Simulation summary

Compound & Symmetry & Functional & max. phonon frequency [cm⁻¹] & Maximum longitudinal phonon frequency at the Gamma point [cm⁻¹] & Average phonon frequency ⟨ω⟩ [cm⁻¹] & θ$_{D}$ (from mean phonon frequency) [K] & Largest gap in the vibrational density of states (VDOS) [cm⁻¹] & Energy of zero-point lattice vibrations [meV per atom] \\
\hline
Ba(O$_{2}$)F$_{3}$ & P-1, triclinic & r²SCAN+rVV10 & 1671 & 1671 & 268 & 513 & 1123 & 49.8 \\